Relaxed structures from a DFT study of Zn on Si's site at the 30° Shockley partial in Si (Fd-3m)

They can include metastable forms and reference structures, such as a clean host or a free molecule. Learned potentials proposed many of the starting structures, and made any amorphous part.

The defect in the perfect supercell (Si575Zn, charge +1, net moment 1 μB), relaxed in r2SCAN:
576
Lattice="20.0042 -18.8602 0 20.0042 18.8602 0 0 0 15.3993" pbc="T T T"
Si 20.004 -16.503 -0.001
Si 22.227 -15.719 0.001
Si 15.559 -13.36 -0.001
Si 22.224 -13.362 0.003
Si 17.782 -12.574 0
Si 24.446 -12.577 0.004
Si 17.78 -10.216 0.001
Si 24.443 -10.22 0.007
Si 13.336 -9.432 -0.001
Si 20.004 -9.43 0.003
Si 26.665 -9.435 0.009
Si 13.337 -7.072 0
Si 20.002 -7.072 0.002
Si 26.647 -7.077 0.021
Si 8.891 -6.289 -0.001
Si 15.558 -6.286 0.001
Si 22.225 -6.287 0.004
Si 28.868 -6.304 0.016
Si 8.892 -3.929 -0.001
Si 15.559 -3.927 0.001
Si 22.227 -3.929 0.002
Si 11.114 -3.144 0
Si 17.782 -3.142 0.002
Si 24.45 -3.146 0.002
Si 4.446 -0.787 -0.001
Si 11.114 -0.784 0.001
Si 17.782 -0.784 0.001
Si 24.449 -0.788 0.001
Si 6.668 -0.003 0.001
Si 13.336 0.002 0.001
Si 20.004 0.001 0.001
Si 26.672 -0.004 -0.001
Si 6.667 2.356 0.002
Si 13.335 2.362 0.002
Si 20.004 2.359 0.001
Si 8.89 3.14 0.004
Si 15.557 3.148 0.001
Si 22.226 3.143 0
Si 8.887 5.499 0.005
Si 15.556 5.509 0.001
Si 22.226 5.501 -0.001
Si 11.109 6.286 0.007
Si 17.78 6.29 0
Si 11.108 8.647 0.008
Si 13.33 9.436 0.016
Si 13.31 11.789 0.036
Si 18.893 -15.717 1.924
Si 18.892 -13.36 1.926
Si 25.558 -13.362 1.929
Si 14.448 -12.575 1.924
Si 21.114 -12.575 1.927
Si 14.447 -10.216 1.924
Si 21.112 -10.217 1.929
Si 27.779 -10.219 1.933
Si 10.002 -9.433 1.923
Si 16.67 -9.43 1.926
Si 23.334 -9.432 1.931
Si 10.004 -7.074 1.923
Si 16.669 -7.071 1.926
Si 23.325 -7.075 1.935
Si 29.999 -7.074 1.937
Si 12.225 -6.287 1.924
Si 18.892 -6.286 1.928
Si 25.543 -6.289 1.941
Si 32.227 -6.301 1.948
Si 5.557 -3.931 1.923
Si 12.226 -3.928 1.925
Si 18.893 -3.927 1.927
Si 25.561 -3.932 1.927
Si 32.231 -3.939 1.919
Si 27.786 -3.15 1.923
Si 7.78 -3.146 1.924
Si 14.448 -3.142 1.926
Si 21.116 -3.143 1.927
Si 34.451 -3.148 1.918
Si 1.112 -0.787 1.923
Si 7.78 -0.787 1.925
Si 14.448 -0.783 1.926
Si 21.115 -0.786 1.926
Si 27.784 -0.792 1.923
Si 34.455 -0.789 1.922
Si 3.335 -0.002 1.924
Si 10.002 -0.002 1.927
Si 16.67 0.002 1.926
Si 23.338 -0.001 1.925
Si 30.008 -0.011 1.919
Si 36.676 -0.001 1.921
Si 3.334 2.356 1.926
Si 10.001 2.357 1.928
Si 16.669 2.361 1.926
Si 23.337 2.356 1.924
Si 30.009 2.352 1.918
Si 36.676 2.357 1.923
Si 5.556 3.141 1.927
Si 12.223 3.142 1.929
Si 18.892 3.145 1.926
Si 25.56 3.141 1.923
Si 32.23 3.138 1.921
Si 12.223 5.501 1.931
Si 18.892 5.503 1.924
Si 25.56 5.498 1.923
Si 32.23 5.499 1.922
Si 7.776 6.284 1.931
Si 14.446 6.281 1.931
Si 21.115 6.287 1.924
Si 27.783 6.283 1.922
Si 14.445 8.638 1.935
Si 21.115 8.645 1.922
Si 27.784 8.642 1.922
Si 9.996 9.428 1.934
Si 16.664 9.433 1.922
Si 23.338 9.429 1.923
Si 16.668 11.791 1.917
Si 23.339 11.786 1.92
Si 18.893 12.574 1.92
Si 25.562 12.571 1.922
Si 18.893 14.931 1.919
Si 21.116 15.716 1.921
Si 20.005 -16.503 3.849
Si 15.559 -13.359 3.849
Si 11.114 -10.217 3.848
Si 13.336 -9.431 3.849
Si 13.336 -7.072 3.85
Si 8.892 -6.289 3.848
Si 8.892 -3.931 3.849
Si 28.896 -3.933 3.85
Si 35.564 -3.928 3.844
Si 4.447 -3.145 3.848
Si 11.114 -3.145 3.85
Si 31.118 -3.146 3.842
Si 4.447 -0.787 3.849
Si 31.119 -0.788 3.845
Si 37.788 -0.786 3.846
Si 0.001 0 3.847
Si 26.673 -0.004 3.848
Si 33.341 -0.001 3.845
Si 26.673 2.354 3.847
Si 33.342 2.357 3.847
Si 22.227 3.143 3.85
Si 28.895 3.137 3.845
Si 35.564 3.143 3.847
Si 22.227 5.5 3.848
Si 28.896 5.497 3.845
Si 17.78 6.289 3.85
Si 24.449 6.285 3.848
Si 31.118 6.284 3.847
Si 17.78 8.647 3.848
Si 24.45 8.642 3.847
Si 20.003 9.431 3.847
Si 26.672 9.427 3.847
Si 20.007 11.788 3.845
Si 26.675 11.785 3.846
Si 15.556 12.574 3.842
Si 22.23 12.573 3.845
Si 22.228 14.93 3.846
Si 17.782 15.717 3.845
Si 22.227 -15.718 3.85
Si 22.225 -13.361 3.852
Si 17.781 -12.573 3.85
Si 24.447 -12.575 3.853
Si 17.78 -10.215 3.851
Si 24.446 -10.218 3.855
Si 20.002 -9.43 3.853
Si 26.668 -9.432 3.857
Si 19.998 -7.072 3.855
Si 26.666 -7.074 3.859
Si 15.558 -6.285 3.851
Si 22.219 -6.286 3.859
Si 28.889 -6.291 3.861
Si 15.559 -3.927 3.851
Si 22.227 -3.929 3.853
Si 17.782 -3.141 3.852
Si 24.45 -3.144 3.852
Si 11.114 -0.786 3.851
Si 17.781 -0.783 3.852
Si 24.45 -0.787 3.85
Si 6.669 -0.002 3.85
Si 13.336 0 3.852
Si 20.004 0.001 3.851
Si 6.668 2.356 3.852
Si 13.336 2.359 3.853
Si 20.004 2.359 3.85
Si 8.89 3.141 3.853
Si 15.559 3.142 3.853
Si 8.889 5.499 3.855
Si 15.56 5.499 3.856
Si 11.111 6.285 3.856
Si 11.11 8.643 3.857
Si 13.332 9.429 3.856
Si 13.334 11.786 3.866
Si 18.894 -15.716 5.773
Si 18.893 -13.359 5.775
Si 25.56 -13.36 5.778
Si 14.448 -12.573 5.773
Si 21.115 -12.573 5.776
Si 14.447 -10.215 5.774
Si 21.114 -10.216 5.777
Si 27.782 -10.216 5.781
Si 10.002 -9.432 5.773
Si 16.669 -9.428 5.776
Si 23.336 -9.431 5.78
Si 10.003 -7.074 5.773
Si 16.668 -7.071 5.777
Si 23.336 -7.073 5.78
Si 30.004 -7.072 5.785
Si 12.225 -6.287 5.775
Si 18.89 -6.284 5.779
Si 25.558 -6.288 5.783
Si 32.225 -6.285 5.774
Si 5.559 -3.931 5.772
Si 12.225 -3.929 5.775
Si 18.893 -3.927 5.777
Si 25.562 -3.931 5.777
Si 32.23 -3.928 5.767
Si 7.781 -3.145 5.774
Si 14.447 -3.142 5.776
Si 21.116 -3.142 5.777
Si 27.785 -3.146 5.776
Si 34.453 -3.142 5.768
Si 1.114 -0.785 5.772
Si 7.781 -0.787 5.775
Si 14.448 -0.783 5.777
Si 21.116 -0.785 5.776
Si 27.785 -0.788 5.774
Si 34.454 -0.785 5.769
Si 3.336 0 5.774
Si 10.003 -0.001 5.776
Si 16.67 0.001 5.778
Si 23.339 -0.001 5.775
Si 30.006 0 5.768
Si 36.676 0.001 5.77
Si 3.335 2.357 5.775
Si 10.002 2.357 5.777
Si 16.671 2.36 5.779
Si 23.338 2.356 5.774
Si 30.008 2.357 5.77
Si 36.676 2.358 5.772
Si 5.557 3.143 5.776
Si 12.224 3.144 5.778
Si 18.893 3.145 5.776
Si 25.561 3.141 5.773
Si 32.23 3.143 5.771
Si 12.223 5.502 5.78
Si 18.893 5.503 5.775
Si 25.561 5.498 5.773
Si 32.23 5.501 5.772
Si 7.778 6.286 5.779
Si 14.445 6.287 5.779
Si 21.116 6.287 5.774
Si 27.784 6.282 5.771
Si 14.447 8.644 5.781
Si 21.116 8.644 5.772
Si 27.785 8.641 5.772
Si 10 9.43 5.782
Si 16.668 9.433 5.773
Si 23.339 9.429 5.772
Si 16.675 11.791 5.766
Si 23.344 11.786 5.768
Si 18.897 12.576 5.769
Si 25.565 12.572 5.771
Si 18.896 14.933 5.769
Si 21.119 15.718 5.771
Si 20.006 -16.501 7.698
Si 22.229 -15.716 7.699
Si 15.56 -13.357 7.697
Si 22.227 -13.359 7.701
Si 17.782 -12.572 7.699
Si 24.449 -12.573 7.702
Si 11.114 -10.216 7.698
Si 17.781 -10.214 7.7
Si 24.449 -10.216 7.704
Si 13.336 -9.43 7.699
Si 20.004 -9.429 7.702
Si 26.672 -9.43 7.706
Si 13.336 -7.071 7.7
Si 20.003 -7.072 7.703
Si 26.673 -7.073 7.708
Si 8.892 -6.289 7.699
Si 15.557 -6.285 7.702
Si 22.226 -6.286 7.704
Si 28.897 -6.288 7.713
Si 8.892 -3.93 7.699
Si 15.559 -3.927 7.701
Si 22.228 -3.929 7.702
Si 28.898 -3.93 7.701
Si 35.568 -3.925 7.69
Si 4.449 -3.143 7.697
Si 11.114 -3.144 7.7
Si 17.782 -3.141 7.702
Si 24.451 -3.144 7.703
Si 31.119 -3.14 7.69
Si 4.448 -0.786 7.698
Si 11.114 -0.785 7.701
Si 17.782 -0.783 7.702
Si 24.45 -0.787 7.7
Si 31.119 -0.783 7.691
Si 37.79 -0.784 7.694
Si 0.004 0.002 7.696
Si 6.67 0 7.699
Si 13.336 0.002 7.702
Si 20.005 0.002 7.701
Si 26.673 -0.003 7.699
Si 33.342 0.002 7.693
Si 6.669 2.357 7.701
Si 13.335 2.361 7.703
Si 20.004 2.359 7.701
Si 26.672 2.355 7.698
Si 33.343 2.359 7.694
Si 8.891 3.144 7.702
Si 15.557 3.146 7.704
Si 22.227 3.143 7.7
Si 28.894 3.142 7.695
Si 35.565 3.145 7.696
Si 8.89 5.502 7.704
Si 15.558 5.507 7.704
Si 22.227 5.501 7.699
Si 28.896 5.5 7.697
Si 11.112 6.289 7.704
Si 17.781 6.29 7.7
Si 24.45 6.285 7.698
Si 31.118 6.285 7.697
Si 11.112 8.648 7.707
Si 17.782 8.647 7.699
Si 24.45 8.643 7.697
Si 13.334 9.435 7.705
Si 20.005 9.432 7.697
Si 26.673 9.427 7.697
Si 13.34 11.794 7.68
Si 20.018 11.789 7.688
Si 26.674 11.785 7.697
Si 15.563 12.577 7.691
Si 22.237 12.574 7.692
Si 22.232 14.931 7.695
Si 17.786 15.719 7.693
Si 18.896 -15.715 9.623
Si 18.894 -13.357 9.623
Si 25.561 -13.359 9.627
Si 14.448 -12.573 9.623
Si 21.116 -12.572 9.625
Si 14.448 -10.214 9.624
Si 21.115 -10.215 9.626
Si 27.785 -10.214 9.63
Si 10.002 -9.433 9.623
Si 16.671 -9.429 9.625
Si 23.338 -9.43 9.628
Si 30.006 -9.425 9.632
Si 10.003 -7.073 9.624
Si 16.67 -7.071 9.626
Si 23.337 -7.073 9.629
Si 30.017 -7.067 9.639
Si 12.224 -6.287 9.625
Si 18.892 -6.285 9.627
Si 25.561 -6.288 9.631
Si 32.245 -6.288 9.602
Si 5.558 -3.93 9.622
Si 12.226 -3.928 9.625
Si 18.894 -3.927 9.627
Si 25.564 -3.931 9.628
Si 32.235 -3.926 9.609
Si 7.781 -3.144 9.624
Si 14.447 -3.142 9.626
Si 21.116 -3.143 9.627
Si 27.789 -3.148 9.629
Si 34.456 -3.141 9.616
Si 1.116 -0.784 9.62
Si 7.781 -0.785 9.624
Si 14.448 -0.782 9.627
Si 21.116 -0.785 9.626
Si 27.785 -0.789 9.624
Si 34.458 -0.783 9.615
Si 3.338 0.001 9.622
Si 10.003 0.001 9.626
Si 16.67 0.003 9.627
Si 23.339 -0.001 9.625
Si 30.005 0.001 9.614
Si 36.679 0.003 9.619
Si 3.336 2.358 9.624
Si 10.002 2.36 9.627
Si 16.67 2.362 9.628
Si 23.338 2.357 9.624
Si 30.008 2.361 9.62
Si 36.678 2.36 9.62
Si 5.558 3.144 9.625
Si 12.224 3.148 9.629
Si 18.893 3.146 9.626
Si 25.561 3.141 9.623
Si 32.23 3.142 9.62
Si 12.223 5.51 9.631
Si 18.892 5.504 9.626
Si 25.561 5.499 9.623
Si 32.23 5.502 9.622
Si 7.779 6.288 9.628
Si 14.444 6.295 9.63
Si 21.115 6.288 9.623
Si 27.783 6.283 9.623
Si 21.116 8.645 9.623
Si 27.784 8.642 9.623
Si 14.443 8.659 9.634
Si 16.669 9.437 9.624
Si 23.339 9.43 9.622
Si 16.696 11.796 9.604
Si 23.34 11.787 9.622
Si 18.912 12.577 9.61
Si 25.563 12.572 9.622
Si 18.902 14.934 9.616
Si 21.122 15.72 9.619
Si 20.007 -16.5 11.547
Si 22.23 -15.716 11.549
Si 15.56 -13.357 11.547
Si 17.783 -12.573 11.549
Si 11.114 -10.217 11.548
Si 13.336 -9.432 11.549
Si 13.336 -7.072 11.549
Si 8.891 -6.288 11.549
Si 8.892 -3.929 11.549
Si 35.576 -3.925 11.535
Si 4.447 -3.144 11.547
Si 31.126 -3.146 11.539
Si 4.447 -0.786 11.548
Si 24.45 -0.787 11.55
Si 31.121 -0.778 11.537
Si 37.793 -0.781 11.543
Si 0.007 0.003 11.545
Si 6.67 0 11.549
Si 26.673 -0.003 11.549
Si 33.345 -0.003 11.541
Si 26.672 2.355 11.548
Si 33.344 2.36 11.544
Si 22.227 3.144 11.549
Si 28.895 3.137 11.547
Si 35.567 3.143 11.546
Si 22.226 5.501 11.549
Si 28.895 5.498 11.548
Si 24.449 6.286 11.548
Si 31.118 6.283 11.547
Si 17.78 8.65 11.549
Si 24.449 8.644 11.547
Si 20.003 9.433 11.547
Si 26.672 9.428 11.547
Si 13.355 11.843 11.515
Si 20.005 11.79 11.546
Si 26.673 11.787 11.547
Si 15.573 12.574 11.518
Si 22.228 12.574 11.547
Si 22.229 14.931 11.546
Si 17.791 15.722 11.54
Si 22.227 -13.358 11.55
Si 24.45 -12.574 11.552
Si 17.782 -10.214 11.55
Si 24.449 -10.216 11.553
Si 20.005 -9.429 11.552
Si 26.674 -9.431 11.556
Si 20.003 -7.071 11.552
Si 26.676 -7.072 11.556
Si 15.558 -6.286 11.551
Si 22.227 -6.286 11.553
Si 28.909 -6.297 11.574
Si 15.559 -3.927 11.551
Si 22.228 -3.929 11.552
Si 28.903 -3.936 11.554
Si 11.114 -3.143 11.55
Si 17.782 -3.142 11.551
Si 24.451 -3.145 11.552
Si 11.114 -0.783 11.551
Si 17.782 -0.783 11.551
Si 13.336 0.003 11.552
Si 20.005 0.001 11.551
Si 6.669 2.359 11.55
Si 13.336 2.363 11.552
Si 20.004 2.359 11.55
Si 8.892 3.146 11.552
Si 15.557 3.149 11.553
Si 8.891 5.506 11.554
Si 15.556 5.511 11.554
Si 11.112 6.3 11.556
Si 17.78 6.292 11.55
Si 11.114 8.666 11.562
Si 13.33 9.472 11.558
Si 32.254 -3.902 13.443
Si 18.898 -15.714 13.473
Si 18.894 -13.356 13.474
Si 25.553 -13.366 13.478
Si 14.448 -12.576 13.473
Si 21.117 -12.573 13.476
Si 14.447 -10.216 13.474
Si 21.115 -10.215 13.477
Si 27.771 -10.229 13.484
Si 10.002 -9.433 13.473
Si 16.67 -9.431 13.475
Si 23.339 -9.43 13.478
Si 29.987 -9.433 13.488
Si 10.003 -7.073 13.473
Si 16.669 -7.071 13.475
Si 23.337 -7.073 13.478
Si 29.983 -7.082 13.518
Si 12.225 -6.288 13.474
Si 18.892 -6.286 13.477
Si 25.563 -6.289 13.481
Zn 32.228 -6.32 13.463
Si 5.558 -3.93 13.472
Si 12.226 -3.928 13.475
Si 18.893 -3.928 13.476
Si 25.562 -3.931 13.477
Si 27.787 -3.15 13.475
Si 7.78 -3.144 13.474
Si 14.448 -3.142 13.476
Si 21.116 -3.143 13.476
Si 34.462 -3.138 13.46
Si 1.112 -0.787 13.472
Si 7.781 -0.785 13.474
Si 14.448 -0.783 13.476
Si 21.116 -0.785 13.475
Si 27.783 -0.792 13.473
Si 34.465 -0.772 13.465
Si 3.335 -0.003 13.473
Si 10.003 0.001 13.476
Si 16.67 0.002 13.476
Si 23.338 -0.001 13.475
Si 30.008 -0.014 13.47
Si 36.687 0.006 13.469
Si 3.332 2.354 13.474
Si 10.002 2.361 13.477
Si 16.67 2.362 13.476
Si 23.338 2.357 13.474
Si 30.008 2.352 13.471
Si 36.679 2.365 13.471
Si 5.554 3.137 13.476
Si 12.224 3.148 13.477
Si 18.892 3.146 13.475
Si 25.56 3.141 13.473
Si 32.23 3.136 13.471
Si 12.223 5.511 13.479
Si 18.891 5.504 13.475
Si 25.56 5.499 13.473
Si 32.23 5.499 13.472
Si 7.771 6.275 13.48
Si 14.443 6.302 13.477
Si 21.114 6.288 13.473
Si 27.783 6.283 13.472
Si 21.114 8.646 13.472
Si 27.784 8.642 13.472
Si 14.438 8.668 13.478
Si 16.666 9.437 13.473
Si 23.337 9.43 13.472
Si 16.657 11.795 13.465
Si 23.339 11.788 13.471
Si 18.885 12.573 13.469
Si 25.562 12.572 13.472
Si 18.892 14.931 13.469
Si 21.116 15.716 13.471
Si 11.114 -10.217 15.397
Si 28.898 -3.942 15.396
Si 35.56 -3.932 15.392
Si 31.129 -3.177 15.379
Si 4.446 -3.145 15.397
Si 31.123 -0.799 15.39
Si 37.788 -0.786 15.396
Si 0.002 -0.001 15.397
Si 33.343 -0.011 15.393
Si 26.671 2.354 15.397
Si 33.342 2.354 15.395
Si 28.895 3.137 15.396
Si 35.565 3.14 15.397
Si 28.895 5.498 15.396
Si 24.449 6.285 15.398
Si 31.118 6.282 15.397
Si 17.778 8.648 15.397
Si 24.449 8.643 15.397
Si 20.002 9.432 15.397
Si 26.672 9.428 15.397
Si 20.002 11.789 15.393
Si 26.674 11.786 15.397
Si 15.533 12.567 15.392
Si 22.226 12.573 15.395
Si 22.227 14.93 15.396
Si 17.78 15.715 15.394
